First-principles data

With r2SCAN+rVV10, we obtain for the short-circuited Hf(0001)/Pca2_1-HfO2(001)/Hf(0001) heterostructure (8 cation planes thick, hcp Hf strained to fit the film, abrupt single-domain model, polarization counted from cubic fluorite, at the interface that the polarization points toward) (remark: not checked against measurements; the electrode is strained by up to 5.6%) an areal density of O(film)–Hf(electrode) contacts of 12.7 per nm², a minimum O(film)–Hf(electrode) interatomic distance d_min of 2.11 Å, an interatomic distance averaged over O(film)···Hf(electrode) contacts of 2.22 Å, a number of film-to-electrode Hf–Hf contacts, normalised by interface area of 33.1 per nm², a minimum separation between Hf atoms of the film and Hf atoms of the electrode of 2.99 Å and a ⟨d⟩ of Hf(film)–Hf(electrode) contacts of 3.47 Å.